| Compound | Symmetry | Method | E$_f$ [eV atom⁻¹] |
|---|---|---|---|
| Co$_2$PtGe$_4$As$_2$ | P2$_1$/c | r²SCAN | -0.19 |
| MnNi$_2$Ag$_3$ | Fd$\bar{3}$m | r²SCAN | 0.05 |
| GdAg$_{12}$Cd$_{11}$Ga$_{12}$AsTe$_{35}$ | Cm | r²SCAN+rVV10 | -0.37 |
| CuMg$_2$AlTe$_4$ | I$\bar{4}$ | HSEsol | -0.74 |
| Ag$_2$BiF$_5$ | Pnma | HSE06 | -1.73 |
| Y$_2$Pd$_2$O$_5$ | P4$_2$/m | r²SCAN | -2.41 |
| Ga2SbAs | I-42d | HSE06+D3 | -0.29 |
| GaAlN2 | Pna21 | r²SCAN | -1.14 |
| CdZnS$_2$ | I$\bar{4}$2d | r²SCAN+rVV10 | -0.87 |
| LiCu$_3$MgSi$_2$S$_7$ | Cc | r²SCAN | -0.83 |
| Ag5V2O8 | P-4 | r²SCAN | -1.27 |
| Pr$_4$NiSb$_4$ | P$\bar{4}$3m | r²SCAN | -1.26 |
| CsHf$_{10}$CoZn$_3$Bi$_4$ | P4mm | r²SCAN | -0.26 |
| MoSb$_{12}$As$_{11}$Te$_{35}$I | Pm | r²SCAN+rVV10 | -0.04 |
| Ca2As2O7 | P21/m | r²SCAN | -2.25 |
| BaBi$_2$S$_4$ | R$\bar{3}$m | r²SCAN+rVV10 | -0.95 |
| Ag$_8$Mg$_{15}$AuGa$_7$TiS$_{32}$ | P1 | r²SCANh | -1.14 |
| Cs$_2$TlBiTe$_3$ | P2$_1$3 | r²SCAN+rVV10 | -0.77 |
| Nd$_2$Ni$_2$S | R$\bar{3}$m | r²SCAN | -1.09 |
| MnIr$_4$Ga$_3$ | Im$\bar{3}$m | r²SCAN | -0.49 |
| CaNiSb$_2$ | I$\bar{4}$2d | HSE06+D3 | -0.52 |
| Al$_{28}$SnC$_{20}$ | R$\bar{3}$ | r²SCAN | -0.14 |
| Sr$_{10}$(O$_2$)(PO$_4$)$_6$ | P$\bar{3}$ | r²SCAN | -3.09 |
| CoMn$_2$V$_3$O$_8$ | R$\bar{3}$m | r²SCAN | -2.26 |